Formula & System & Method & Result \\
\hline
gas-phase protolytic ligand exchange between MoF₅ and HN(CH₃)₂ forming Mo(N(CH₃)₂)F₄ and HF & - & ωB97X-D3(BJ) & d(Mo–N) of the new bond in the first product 1.86 Å; MBO(Mo–N) for the new bond in the first product 1.33; Hirshfeld partial charge on the Mo atom of the first product 0.96 e; length of the new hydrogen–fluorine bond in the second reaction product 0.93 Å; second-product Mayer bond order for the newly created H–F bond 0.97 \\
intermediate in the aqueous cleavage of the Mo-N bond of MoO2(OH)-NHMoO2OH (a cluster model of the oxidised surface of a nitride of Mo) by HF2⁻ & 3 further explicit waters, etchant at 1 mol/L, a path on which the metal first binds the new group; at this point: with the bond whole and a new group other than water on the metal & B3LYP-D4/C-PCM & d(Mo–N) for the bond to the leaving group 2.244 Å; interatomic distance between Mo and F in the new bond 2.025 Å; angle θ between the newly formed bond and the bond to the leaving group (LG) 77 degrees \\